Calculated properties

HSE06 run on monoclinic ZrO2 (space group P21/c), La on Zr's site next to interstitial H, charge -1, spin 1/2, about C1 symmetry, nucleus: H with 1 O at 0.98 Å and 2 Zr at 2.37 to 2.49 Å, part of the defect, 2.37 Å from the atom with the most spin (remark: this charge is never the stable one) finished: weakest principal component of the ¹H hyperfine interaction = 19.1 MHz, ¹H principal hyperfine coupling constant (intermediate in magnitude) = 20.4 MHz, ¹H A-tensor principal component of greatest magnitude = 27.6 MHz
a mean-field microkinetic model on RPBE//rev-vdW-DF2 (worse than guessing on published processes) run on thermal ALD of Mo3Si on Si-terminated Mo3Si(110) using MoH2Cp2 and Si3H8 dosed in that order, doses: 10 Pa for 2 s then 100 Pa for 10 s, with 5 s purges (remark: this model missed its lab check; growth from the precursor alone may be false; the model has no sink for the precursor's carbon, so any that stays limits growth; no growth of Mo3Si, with solid SiC favoured; that may be false, as this functional puts deposition too far uphill) finished: net Mo atom uptake per ALD cycle at 200 °C = 0.00 atoms/nm², net Si atom uptake per ALD cycle at 200 °C = 0.00 atoms/nm²
r²SCAN ΔSCF run on monoclinic Ga2O3, complex of substitutional Zn on the Ga site and substitutional Al on the Ga site, charge -1, on the Ga site with 6 O at 1.94 to 2.07 Å, atom: O with 1 Ga at 1.81 Å, 1 Al at 1.84 Å and 1 Zn at 2.03 Å, 1.8 Å from the defect (remark: such values missed their lab check) finished: O 1s core-level shift relative to the same site in the perfect crystal = -0.87 eV, ΔE_B(O 1s) relative to the perfect-crystal O site average = -1.09 eV, initial-state term of ΔE_B(O 1s) (defective minus perfect crystal, same site) = -1.03 eV, ΔE_B(O 1s) due to final-state effects (vs. the same site in the pristine host) = 0.16 eV
r²SCAN+rVV10//rev-vdW-DF2 run on SiHCl3 at Si-terminated MoSi2(112) (tetragonal polymorph) precovered by 4.0 N(CH3)2 per nm², supercell area of 1.24 nm² (remark: the same calculation in rev-vdW-DF2 missed its lab check on clean surfaces) finished: adsorption energy E_ads (negative = bound) = -0.34 eV, adsorption energy difference from the bare surface (positive if weaker) = 0.07 eV
transition-state theory with Eckart tunneling on PBE0-D3(BJ)//ωB97X-D3(BJ) run on homogeneous gas-phase protolytic reaction between B(CH3)3 and PH3 producing CH3B(CH3)PH2 and CH4 (remark: the same calculation in ωB97M-V missed its lab check on rates) finished: log10 of the high-pressure-limit rate constant (cm³ molecule⁻¹ s⁻¹) at 100 °C = -27.5, log10 of the high-pressure-limit rate constant (cm³ molecule⁻¹ s⁻¹) at 200 °C = -24.6, log10 of the high-pressure-limit rate constant (cm³ molecule⁻¹ s⁻¹) at 300 °C = -22.7, log10 of the high-pressure-limit rate constant (cm³ molecule⁻¹ s⁻¹) at 400 °C = -21.3
HISS + transition-state theory with r²SCAN prefactors run on V_O in a-In2O3, S5 (180-atom structural model) (remark: a learned potential made the glass; not checked against measurements) finished: log10 of the defect diffusivity in cm²/s, charge +2, 100 °C = -17.0, log10 of the defect diffusivity in cm²/s, charge +2, 200 °C = -13.7, log10 of the defect diffusivity in cm²/s, charge +2, 300 °C = -11.6, log10 of the defect diffusivity in cm²/s, charge +2, 400 °C = -10.1
r2SCAN run on 4H-SiC (space group P6_3mc), complex of substitutional Mg on the Si site and substitutional Mg on the Si site, both on k sites of Si, spin moment 2 μB in charge state -2 and 1 μB in charge state -3 (remark: the spin is unsure; the pair isn't bound at some charges) finished: mass-weighted displacement ΔQ between charge states -2 and -3 = 0.45 amu^½ Å, largest atom displacement on changing charge state, -2/-3 = 0.03 Å
r2SCAN run on c-BAs, complex of H at an interstitial site and substitutional Be on the B site, charge 0, Cs symmetry, local vibrational mode: the 5th highest of 5, in a phonon gap finished: angle of the mode eigenvector to a ⟨111⟩ axis at the defect's beryllium atom = 17 degrees
r2SCAN run on NbN (space group Fm-3m), relaxed [111] tensile loading at a fixed hydrostatic pressure of 8 GPa, with the pressurized crystal as the stress and strain reference (remark: in r2SCAN the structure is unstable, or nearly so, even before it's strained) finished: true stress in tension at 40% strain = 101.2 GPa, true stress in tension at 42.5% strain = 105.4 GPa, true stress in tension at 45% strain = 108.3 GPa, true stress in tension at 47.5% strain = 110.1 GPa, true stress in tension at 50% strain = 111.1 GPa, true stress in tension at 52.5% strain = 111.5 GPa
PBEsol run on alpha-cristobalite SiO2 (101) surface carrying 4.9 × 10¹⁴ single silanols/cm², band of the skeletal bend at O bonded to C and Hf (mixed with the skeletal bend at Hf bonded to five O; rock of CH3 bonded to C; 2 modes per cell) at the reacting site after the step O-H* + Hf(OEt)4 → O-Hf(OEt)3* + EtOH, 1.6 nm² surface cell (remark: not checked against measurements; the product may have lower forms; rough, from few k-points) finished: IR intensity per cell summed over both in-plane directions = 29 km/mol
r2SCAN run on amorphous mixed oxide of indium, gallium and zinc in the atomic proportions 3:1:1, O atom (bonded to 3 In and 1 Zn at 1.89 to 2.32 Å), undefected host, quenched structure no. 6 (remark: such values missed their lab check; a learned potential made the glass) finished: ¹⁷O quadrupole coupling C_Q (eQV_zz/h) = 1.79 MHz, η_Q = 0.78
HSE06 run on hexagonal GaN, complex of substitutional Mg on the Ga site and substitutional Li on the Ga site, ground-state structure at each charge state q (remark: the pair may not be bound; not checked against measurements) finished: E_f(strained) − E_f(unstrained) for q = -2 at E_F = E_VBM, hydrostatic ΔV/V_0 = -1.5% = 102 meV, E_f(strained) − E_f(unstrained) for q = -2 at E_F = E_VBM, hydrostatic ΔV/V_0 = +1.5% = -114 meV, change in defect formation energy at -2% biaxial strain in the (001) plane for charge state -2, with the Fermi level at the VBM = 170 meV, change in defect formation energy at +2% biaxial strain in the (001) plane for charge state -2, with the Fermi level at the VBM = -540 meV, formation energy at -1% strain under [100] uniaxial stress relative to the unstrained crystal, charge state -2, energetically most favourable orientation, Fermi level at the valence band maximum = -44 meV, formation energy at +1% strain under [100] uniaxial stress relative to the unstrained crystal, charge state -2, energetically most favourable orientation, Fermi level at the valence band maximum = -116 meV
DD-RSH-CAM run on trigonal YOF, substitutional Si on the F site (remark: a charge may not be stable; the carriers may be the host's own; the host's gap may be too wide) finished: transition level ε(3−/4−) measured down from the CBM = 0.66 eV, transition level ε(4−/5−) measured down from the CBM = 0.47 eV
r2SCAN run on a-GaZnO (Ga:Zn = 2:1), O atom (bonded to 2 Ga and 1 Zn; to 2 Ga without the defect; 2.66 Å from the defect) at interstitial H (charge -1; as H on metal; nearest metals Zn at 1.6 Å, Ga at 1.8 Å, Ga at 2.9 Å, Zn at 3.1 Å and Zn at 3.2 Å) (remark: such values missed their lab check; a learned potential made the glass; usually not the lowest form at this charge) finished: ¹⁷O quadrupole coupling C_Q (eQV_zz/h) = -4.94 MHz, η_Q = 0.85
G0W0@r²SCAN + r²SCAN relaxation energies run on cubic Sc2O3 (space group Ia-3), substitutional Rh on the Sc site, 8a site, CN = 6 (O), d_avg = 2.12 Å (remark: less sure for a partly filled d or f shell; the host's gap may be too narrow; not converged with the cell's size; not checked against measurements) finished: transition level ε(+/0) measured from the VBM = 1.99 eV, transition level ε(0/−) measured from the VBM = 4.38 eV
PBEsol ΔSCF on r²SCAN+rVV10 geometries run on clean silicon (111) surface with its 2×2 adatom–rest-atom reconstruction, C atom (bonded to 3 H and C) of intact adsorbed EtSH, surface concentration Γ = 0.65 nm⁻² (remark: its lab check passed, but had no case like this; the real surface's full reconstruction is left out; at best metastable, as a reacted form is lower) finished: C 1s BE (vs. E_vac of the adsorbate-free surface, one-point calibration to experiment) = 290.44 eV
ωB97M-V/SMD//B3LYP-D4 with 12 explicit outer waters run on the aqueous equilibrium [Hf(OH)4(H2O)2] + C4H6O4 ⇌ [Hf(C4H4O4)(OH)2(H2O)2] + 2 H2O, ligand, in any protonation state: succinate (remark: not checked against measurements, and ωB97M-V/SMD's mean absolute error on binding constants is 2.5 log units) finished: logarithm of the equilibrium constant (log_10 K) at 25 °C = 5.9, standard Gibbs free energy change for the reaction at 25 °C = -33.4 kJ/mol
LAK on r²SCAN geometries run on a-InGaO (In:Ga = 2:1), O atom (bonded to 1 In and 2 Ga; 3.06 Å from the defect) at an O vacancy holding one H (charge +1; as H on metal; the missing O was bonded to 2 In and 2 Ga; nearest metals Ga at 2.0 Å, In at 2.0 Å, In at 2.2 Å, Ga at 2.5 Å and Ga at 3.7 Å) (remark: such values missed their lab check; a learned potential made the glass) finished: ¹⁷O quadrupole coupling C_Q (eQV_zz/h) = 3.85 MHz
G0W0@ωB97X-D3(BJ)//ωB97X-D3(BJ) run on gaseous SnH2(py), name: dihydrido(pyridine)tin finished: negative of the energy of occupied level 1 relative to vacuum, counted from the highest, degenerate levels grouped = 7.4 eV
r2SCAN run on amorphous mixed oxide of indium, gallium and zinc in the atomic proportions 3:2:1, O atom (bonded to 2 In and 2 Ga; 2.68 Å from the defect) at an O vacancy holding two H (charge +2; as one H on metal and a hydroxyl; the missing O was bonded to 2 In and 2 Ga; nearest metals Ga at 1.7 Å, In at 2.3 Å, In at 2.4 Å, Ga at 2.6 Å and In at 3.5 Å) (remark: such values missed their lab check; a learned potential made the glass) finished: ¹⁷O quadrupole coupling C_Q (eQV_zz/h) = 3.64 MHz, η_Q = 0.75
rev-vdW-DF2 run on Al(CH3)2Cl* → Al(CH3)2* + Cl* on Br-precovered, Al-terminated Al3Ti(110) (8.6 Br/nm²), supercell area of 1.4 nm² (remark: the layer has a lower arrangement that the search missed; the surface itself rearranges; counts from the reactant's rearranged layer; the top may be too high, as its layer is in a higher form than the reactant's; may include a further rebuilding of the surface) finished: breaking Al-Cl bond distance at the TS = 2.97 Å, magnitude of the TS imaginary frequency with the slab atoms held fixed = 64 cm-1, net QTAIM charge on the adsorbate in the transition state = 0.00 e, ΔZPE‡ (forward) = 0.01 eV
DD-r²SCAN run on ordered Hf0.5Zr0.5O2 (space group Pc), substitutional Rh on the Hf site, N↑ − N↓ equivalent to 0 μB at q = -1 and 1 μB at q = -2 (remark: a lower electronic state was found; such values missed their lab check) finished: emission FWHM at 0 K for electron capture in charge state -1 = 0.61 eV
HSE06 ΔSCF on r²SCAN+rVV10 geometries run on hydroxylated monoclinic HfO2 (-111) facet with 2.3 terminal OH and 2.3 μ-OH groups per nm², C atom (bonded to O and S, and to O of the surface) of intact adsorbed COS, surface concentration Γ = 0.76 nm⁻² (remark: its lab check passed, but had no case like this; at best metastable, as a reacted form is lower; less sure, as electrons probably drifted into a level that the hole pulls down) finished: C 1s BE (vs. E_vac of the adsorbate-free surface, one-point calibration to experiment) = 294.12 eV
r²SCAN+rVV10 on r²SCAN geometries run on adsorbate-free amorphous Al2O3, one impact of a neutral 15 eV Ar atom, at normal incidence, lateral offsets 0.79 Å from O (0.6 Å down from the top) and 0.88 Å from Al (1.2 Å down from the top), surface at 0 K (remark: not checked against measurements; one trajectory, not a mean; a learned potential made the glass) finished: reaction energy for initial slab + free projectile → relaxed slab + outgoing species at rest = 1.37 eV